DFT results

DFT-r2SCAN predicts that H_i in a-In-Ga-Zn-O (In:Ga:Zn = 2:1:3) (model 2 (162 atoms/cell)) (remark: a learned potential made the glass; the activation energy is too high, to judge by measurements) has an activation energy for long-range migration out of the deepest trap site, charge +1 of 1.24 eV. DFT-HSE06 predicts that near-interfacial V_O defect with one F atom added, a-HfO$_2$ on a-In$_2$O$_3$ (6.5 Å into the a-In$_2$O$_3$ from interface 1) (remark: one site in one model; not checked against measurements) has a binding energy of F relative to a free F atom (positive if bound), charge state +1 before and after binding of 5.66 eV. HSE06 on r2SCAN geometries predicts that a Ga atom (bonded to 4 O; 3.80 Å from the defect) at an O vacancy (charge 0; the missing O was bonded to 2 In and 1 Zn; nearest metals Zn at 1.7 Å, In at 1.8 Å, In at 2.2 Å, Zn at 2.7 Å and Zn at 3.1 Å) in a-InGaZnO$_4$ (remark: such values missed their lab check; a learned potential made the glass) has a ⁷¹Ga quadrupolar coupling constant C_Q of 14.7 MHz. rev-vdW-DF2 predicts that AsH$_3$ adsorbate on the unpassivated Ta-terminated θ-TaN(0001) surface (coverage 1.12 per nm², reacted: split into AsH (on Ta) and 2 × H (on Ta), 2 As-H bonds opened) (remark: the same calculation in r2SCAN+rVV10 missed its lab check; the surface is metastable, as it has a lower form) has a reactive chemisorption energy, gas-phase reference (negative = exothermic) of -5.36 eV. r2SCAN-D4//ωB97X-D3(BJ) predicts that the gas-phase ion-pair formation e⁻ + SnMe(NMe2)3 → SnMe(NMe2)2⁺ + NMe2⁻ + e⁻ (remark: not checked against measurements) has a thermodynamic threshold (T = 0 K) of 7.90 eV. harmonic transition-state theory on r2SCAN+rVV10//rev-vdW-DF2 gives the reaction TaH3(Cp)* → TaH2(Cp)* + H* on Si-terminated TaSi2(10-12) (remark: the same calculation in rev-vdW-DF2 missed its lab check on barriers; the surface itself rearranges) a log10 k$_{fwd}$ (s⁻¹) at 200 °C of 9.1, a log10 k$_{fwd}$ (s⁻¹) at 300 °C of 9.8, a log10 k$_{fwd}$ (s⁻¹) at 400 °C of 10.4 and a log10 of the reverse rate constant in s⁻¹ at 300 °C, per site at unit coverages of 3.9. r2SCAN ΔSCF on r2SCAN+rVV10 geometries gives an O atom (in OS; bonded to S, and to Ir of the surface) of reacted SOCl2 (split into OS (on Ir) and 2 × Cl (on Ir)) on clean Ir(111) surface (surface concentration Γ = 0.98 nm⁻²) (remark: other products may be lower) an O 1s core-level binding energy relative to E$_F$ (calibrated against one experimental peak) of 530.07 eV. HSE06 on r2SCAN+rVV10 geometries predicts that Ga-substituted Al$_{0.67}$Sc$_{0.33}$N in the layered hexagonal phase, kept flat, with Ga at 33.3% cation-site occupancy (unstressed, disorder represented by a single Sc$_{16}$Al$_{16}$Ga$_{16}$N$_{48}$ quasirandom cell) (remark: not checked against measurements) has an energy above the wurtzite phase of 153.5 meV per formula unit. RPBE on r2SCAN+rVV10 geometries gives Li adatom on free-standing 1L 1H-MoTe$_2$ with one top-face Te atom exchanged for O (remark: the same calculation in r2SCAN+rVV10 missed its lab check) an adsorption energy at the most stable site, relative to the isolated atom (positive = bound) of 1.78 eV, a penetration transition-state energy vs. free atom of 0.86 eV, an energy of the most strongly bound site measured from the adatom state on the pristine sheet of -0.76 eV and an energy relative to an adatom on the pristine sheet at the transition state for passing through of 1.89 eV. optB88-vdW//r2SCAN+rVV10 predicts that tetrakis(dimethylamido)hafnium adsorbed on a full inhibitor layer of butylphosphonic acid (bound by BuPO3H2 + OH* → PC4H10O3* + H2O; 5.4 per nm²) on amorphous Al2O3 with 7.2 OH per nm² (1.11 nm² cell) (remark: not checked against measurements; one patch of a glass that a learned potential made; the reference layer relaxed to a lower form; the slab has a lower form) has a molecular adsorption energy (negative if bound) of -0.94 eV. ωB97M-V//ωB97X-D3(BJ) gives gaseous ZrCl3(dmp) (name: trichloro(3-dimethylaminopropyl)zirconium) a C 2p character of the vertically ionized orbital of 62 %, a Zr 4d character of the vertically ionized orbital of 17 %, a H 1s character of the vertically ionized orbital of 7 %, a Cl 3p character of the vertically ionized orbital of 6 % and a r$_{rms}$ of the orbital vacated on vertical ionisation of 1.7 angstrom. r2SCAN+rVV10 gives Al/Nb co-doped tetragonal HfO$_2$ (P42/nmc) with 6.25% Al and 6.25% Nb on the cation sites (lattice-matched to the polar phase's (001) plane under -2% biaxial strain, own minimum-energy orientation, cation disorder from a single Hf$_{28}$Al$_2$Nb$_2$O$_{64}$ SQS) (remark: the tetragonal cell is distorted, and is tetragonal only on average) an effective coordination number of Al of 4.0, an average first-shell bond length of Al of 1.806 angstrom, an effective coordination number of Hf of 6.3, an average first-shell bond length of Hf of 2.108 angstrom, an effective coordination number of Nb of 5.7 and an average first-shell bond length of Nb of 1.997 angstrom. r2SCAN+rVV10//rev-vdW-DF2 gives Ru(C$_2$H$_4$)F$_4$_ads on ruthenium (0001) (remark: the same calculation in rev-vdW-DF2 missed its lab check; some starts fell apart, so it may be short-lived) a formation energy (reference phases: Ru(s), CH$_4$(g), HF(g), H$_2$(g)) of 0.48 eV. rev-vdW-DF2 gives parallel-stacked bilayer BN (Ab Bc registry) (compressed along the stacking direction at 2 GPa, stacking written bottom first, anions in caps) (remark: not checked against measurements) an absolute VBM position (referenced to the vacuum above) of -5.868 eV and a conduction band edge E$_c$ relative to the vacuum level on the upper side of -1.472 eV. ωB97M-V//r2SCAN+rVV10 predicts that SiH3(NEt2) adsorbed on α-quartz SiO2(0001) with 9.7 geminal silanols per nm² (molecular adsorption, coverage 0.70 nm⁻²) (remark: the same calculation in r2SCAN+rVV10 missed its lab check) has a binding energy to the surface (negative if bound) of -0.64 eV. PBE0-D3(BJ)//ωB97X-D3(BJ) predicts that the gas-phase dissociative electron attachment e⁻ + AsH2Cl → AsH2 + Cl⁻ (remark: not checked against measurements) has a thermodynamic threshold (T = 0 K) of -0.38 eV. DFT-PBEsol gives the band of the Si-H stretch of SiH bonded to three Si (2 modes per cell) at the reacting site after the step SiH2Cl* → SiH* + HCl(g) (at two bonded surface atoms (Si-SiH2Cl and Si-H)) on otherwise hydrogen-terminated Si(110) surface (1.3 nm² supercell) (remark: the product may have lower forms) an intensity-weighted centroid of the harmonic frequencies of 2079 1/cm. r2SCAN+rVV10 predicts that a surface N atom (bonded to 5 Ti, and to Ga of the adsorbate; 0.1 Å above the adsorbate-free surface's top heavy atom) beside intact adsorbed GaEt3 on bare TiN(100) (coverage 0.86 per nm²) has a shortest N–Ti bond length of 2.16 angstrom, a length of the longest nitrogen–titanium bond of 2.20 angstrom and a nitrogen–gallium bond distance to the adsorbate of 2.11 angstrom. r2SCAN+rVV10 gives rock salt AlN with compensating vacancies on 4.17% of the cation sites and compensating vacancies on 4.17% of the N sites (fully relaxed Al$_{46}$N$_{46}$ supercell) an effective coordination number of Al of 5.6, an average first-shell bond length of Al of 2.003 angstrom, an effective coordination number of N of 5.6 and an average first-shell bond length of N of 2.004 angstrom. TASK gives tetragonal InRuSc$_2$ (space group P4/mmm) (remark: not checked against measurements) a resistivity–mean free path product for transport along a, constant-λ approximation of 24.4 ×10⁻¹⁶ Ω m², a c-axis ρ₀λ figure of merit in the constant-mean-free-path approximation of 12.3 ×10⁻¹⁶ Ω m² and a ρλ averaged over directions at constant λ of 18.4 ×10⁻¹⁶ Ω m². r2SCAN-D4//ωB97X-D3(BJ) gives electron-impact ion-pair formation from gas-phase La(SH)$_3$ yielding La(SH)$_2$⁺ and SH⁻ (remark: not checked against measurements) a thermodynamic threshold (T = 0 K) of 7.38 eV. DFT-r2SCAN gives Mn diffusion by exchange with a vacancy in cubic HfN (space group Fm$\bar{3}$m) (substitutional on the Hf site, paired with V_Hf) (remark: this method missed its lab check) an E$_a$ for diffusion at constant c$_v$ of 3.70 eV. ωB97M-V//r2SCAN+rVV10 predicts that ZnEt2 adsorbed on chlorinated monoclinic HfO2(-111), with 2.3 terminal Cl and 6.9 bridging Cl per nm² (molecular adsorption, coverage 0.76 nm⁻²) (remark: not checked against measurements) has a binding energy to the surface (negative if bound) of -0.62 eV. ωB97M-V//ωB97X-D3(BJ) gives the gas-phase dissociative ionization e⁻ + W(CO)4(CNMe) → W(CO)4 + CNMe⁺ + 2 e⁻ (CNMe: methyl isocyanide) (remark: not checked against measurements) a thermodynamic threshold (T = 0 K) of 13.49 eV.